First-principles data

We ran RPBE//rev-vdW-DF2 on Si2H6 adsorbed on the Ru(0001) surface precovered with 5.9 × 10^14 Cl atoms/cm² (1.02 nm² cell) (remark: the same calculation in rev-vdW-DF2 missed its lab check on clean surfaces; an adsorbate has partly split; it may split as it lands) and found that its Ead (negative = bound) is -1.25 eV.
We ran optB88-vdW//rev-vdW-DF2 on Si2Cl6 on the Si-terminated (111) facet of TiSi2 (C54 structure) after preadsorption of 3.7 CH3CH(CH3)O per nm² (1.36 nm² cell) (remark: the same calculation in rev-vdW-DF2 missed its lab check on clean surfaces; the surface itself rearranges) and found that its Ead (negative = bound) is -0.81 eV and its weakening of adsorption relative to the clean surface (positive if weaker) is -0.16 eV.